Simulation summary

hydroxylated α-cristobalite SiO₂(101) (single silanols, 4.9 OH/nm²), C atom (in C4H12NSi; bonded to 3 H and Si; one of 2 alike) of the adsorbed product of the step O-H* + SiMe2(NMe2)2 → O-SiMe2(NMe2)* + HNMe2, surface coverage 0.61 nm⁻² by HSE06 ΔSCF on r²SCAN+rVV10 geometries (remark: its lab check passed, but had no case like this; the product may have lower forms) => BE(C 1s) relative to E_vac of the surface prior to adsorption (single-line experimental calibration) 290.09 eV